formula	space group	system	method	remark	result
cubic CoCuAl2	Fm-3m	neutral Al-on-Cu antisite defect, 32-atom cell, μ_i = μ_i(pure element)	BEEF-vdW	doubtful: it includes the strain energy of another functional's geometry	defect formation energy 0.68 eV
(110)-oriented cubic CrRuIrGa surface	F-43m	8.4 Å thick	BEEF-vdW	not the ground state	magnetic moment 0.52 μ_B/atom
monoclinic Na2CoSnO4	P2/m	Cl on the O site (3-fold site), on 1 of 16 sublattice sites	SCAN+rVV10	doubtful: it includes the strain energy of another functional's geometry	substitutional energy 2.88 eV
(100)-oriented monoclinic Ti3InN surface	C2/m	8.9 Å thick	WC	doubtful: it includes the strain energy of another functional's geometry	E_surf 1.82 J m-2
cubic Y2Ni6B	Fm-3m	-	GGA-PBEsol	without LO-TO splitting	highest Γ-point phonon frequency 549 cm⁻¹
monoclinic Cu2Ge3O8	C2/m	-	GGA-PBEsol	not the ground state	mean atomic volume 10.4 A^3/atom
(100)-oriented tetragonal SnHg3S4 surface	I-42m	15.0 Å thick	SG4	-	ionization potential (IP) 4.65 eV
tetragonal La3Sn4Bi	I4/mcm	Ga on the Sn site, on 1 of 16 sublattice sites	GGA-PBEsol	-	D(E) averaged from about 0.4 eV below to about 0.4 eV above E_F 0.576 states/eV per atom
tetragonal WV2O6	P42/mnm	Cd on the W site, on 1 of 4 sublattice sites	MS-B86bl	doubtful: it includes the strain energy of another functional's geometry	substitutional energy 2.61 eV
La2PtSn2	C2/m	(010) surface, 4.6 Å film	rev-vdW-DF2	-	E_vac − E_F 3.08 eV
tetragonal Sr2AuGa4Ge3	P-4m2	Hg on the Au site, on 1 of 4 sublattice sites	optPBE-vdW	doubtful: it includes the strain energy of another functional's geometry	substitutional energy 0.80 eV
monoclinic Pd5In6	C2/m	neutral missing In atom (12-fold site), 33-atom simulation cell	r²SCAN	-	mean outward NN displacement Δr around the defect -0.030 angstrom; displacement d_max of the most displaced host atom 0.262 angstrom
alpha-alumina	R-3c	Cu on the Al site, on 1 of 16 sublattice sites	LAK	doubtful: it includes the strain energy of another functional's geometry	substitutional energy 6.78 eV
monoclinic calcium metavanadate	C2/m	Se on the O site (site 1 of 3), on 1 of 36 sublattice sites	SOGGA	-	calculated largest energy gap near the Fermi level 1.685 eV; calculated E_gap (HOMO-LUMO) 1.685 eV
Sn5Se5S	C2/m	(100) surface, 12.2 Å film	DFT-LDA	doubtful: it includes the strain energy of another functional's geometry	E_surf 0.73 J m-2
monoclinic Nb2W2S3Se5	Pm	-	HSE06+D3(BJ)	-	D(E) averaged from about 0.4 eV below to about 0.4 eV above E_F 0.296 states/eV per atom
rhombohedral SiBiTe3	R-3	2D slab, 2-layer stack	MS1	-	ionization potential (IP) 5.19 eV
(110)-oriented tetragonal LaTa2Fe3 surface	P4/mmm	6.4 Å thick	HSE	doubtful: it includes the strain energy of another functional's geometry	E_surf 0.59 J m-2
Cs4RbCuSb2	R-3m	-	HSE	-	crystallographic density D_x 4.268 g cm⁻³; mean NN distance 3.370 angstrom; unit cell dimension a 6.479 angstrom; c-axis lattice parameter 29.67 angstrom; average distance between Cs and its 8 nearest neighbours 3.985 angstrom; average distance between Rb and its 8 nearest neighbours 4.042 angstrom
(10-10)-oriented hexagonal Ti6CoSe2 surface	P-62m	5.9 Å thick	r²SCAN	-	mean NN distance 2.524 angstrom; vertical distance between the film's topmost and bottommost nuclei 4.246 angstrom; minimum interatomic distance 2.335 angstrom
trigonal YScSb2	P-3m1	neutral missing Y atom, 36-atom cell, μ_i = μ_i(pure element)	HSE	doubtful: it includes the strain energy of another functional's geometry	defect formation energy 4.94 eV
triclinic Co2Ag3Al2	P-1	-	r²SCAN	-	mean atomic volume 14.3 A^3/atom
(101)-oriented tetragonal Fe8Sn surface	I4/mmm	12.9 Å thick	PET-OMat-S (machine-learned potential)	-	E_surf 2.01 J m-2
monoclinic In8Si3GeO4	C2	-	SevenNet-l3i5 (machine-learned potential)	-	mean atomic volume 22.8 A^3/atom
cubic Ba2RuAlO6	Fm-3m	-	r²SCAN	not the ground state	magnetic moment 0.30 μ_B/atom
monoclinic ScAg8Zn4	C2/m	neutral Zn-on-Ag antisite defect (14-fold site), 26-atom simulation cell	WC	-	D(E) averaged from about 0.4 eV below to about 0.4 eV above E_F 0.439 states/eV per atom
(0001)-oriented hexagonal ScTi3In3 surface	P63/m	11.7 Å thick	r2SCAN+D3(BJ)-ATM	-	D(E) averaged from about 0.2 eV below to about 0.2 eV above E_F 1.016 states/eV per atom
hexagonal GeSb4Te7	P-3m1	Mg substituting for Sb (site 1 of 2), 1 in 16	HSE	doubtful: it includes the strain energy of another functional's geometry	substitutional energy -1.44 eV
orthorhombic ZrRhCuZn	F222	-	r²SCAN	-	mean atomic volume 15.2 A^3/atom
(110)-oriented tetragonal Nb3Au surface	P4/mmm	11.9 Å thick	HISS	-	D(E) averaged from about 0.2 eV below to about 0.2 eV above E_F 0.639 states/eV per atom
monoclinic Zn3Mo2O9	P21/m	Rh on the Zn site (site 3 of 3), on 1 of 6 sublattice sites	r²SCAN	-	cell spin magnetic moment 1 Bohr magnetons; largest atomic spin magnetic moment 0.681 Bohr magnetons
monoclinic Sr2CaPbSe4	P2/m	Al on the Pb site, on 1 of 4 sublattice sites	MACE-MPA-0 (machine-learned potential)	-	substitutional energy 0.84 eV